Pb3 Se2 Sn2 Te3 (Imm2, No. 44), (010) facet, 12.5 Å thick by SCAN (remark: doubtful: it includes the strain energy of another functional's geometry) => specific surface energy 0.16 J/m²
Pd1 Se1 Te1 (P3m1, No. 156), (11-20) facet, 9.7 Å thick by PBE (remark: doubtful: it includes the strain energy of another functional's geometry) => specific surface energy 0.60 J/m²
BaAg2SnS4 (I222), (001) surface, 12.5 Å film by PBEsol+D3(BJ) (remark: doubtful: it includes the strain energy of another functional's geometry) => specific surface energy 0.63 J/m²
theta-Al2Cu (I4/mcm), (100) surface, 8.9 Å film by AM05 (remark: doubtful: it includes the strain energy of another functional's geometry) => specific surface energy 1.77 J/m²
MoSi2-type Au2Al, (110) facet, 4.7 Å thick by PET-OMAD-S (machine-learned potential) => specific surface energy 0.80 J/m²
D019 MoCo3, (0001) facet, 6.1 Å thick by PBE => specific surface energy 2.61 J/m²
Bi1 Cu1 O1 Te1 (P4/nmm, No. 129), (100) facet, 8.0 Å thick by r²SCAN (remark: doubtful: it includes the strain energy of another functional's geometry) => specific surface energy 0.38 J/m²
baddeleyite-type TaNO, (001) facet, 5.2 Å thick by MACE-MPA-0 (machine-learned potential) => specific surface energy 1.23 J/m²
antifluorite magnesium germanide, (111) facet, 14.7 Å thick by rSCAN (remark: doubtful: it includes the strain energy of another functional's geometry) => specific surface energy 0.62 J/m²
Pt1 S4 Sn1 (Imma, No. 74), (110) facet, 5.1 Å thick by PBEsol => specific surface energy 0.60 J/m²
Al1 Ru2 Ti1 (P4/mmm, No. 123), (110) facet, 8.5 Å thick by PET-OMAD-S (machine-learned potential) => specific surface energy 2.56 J/m²
chalcopyrite zinc tin antimonide, (110) facet, 6.7 Å thick by r²SCAN => specific surface energy 0.56 J/m²
Pt2Si (I4/mmm), (100) surface, 9.8 Å film by SevenNet-l3i5 (machine-learned potential) (remark: doubtful) => specific surface energy 1.13 J/m²
Hf1 N4 Nb1 Ti2 (C2/m, No. 12), (010) facet, 6.1 Å thick by PBEsol => specific surface energy 2.89 J/m²
Al2 Co1 Pt1 Ru2 (P4mm, No. 99), (110) facet, 4.1 Å thick by r²SCAN (remark: doubtful: it includes the strain energy of another functional's geometry) => specific surface energy 2.12 J/m²
α-PbO2-type stannic oxide, (001) facet, 10.5 Å thick by SevenNet-0 (machine-learned potential) => specific surface energy 1.32 J/m²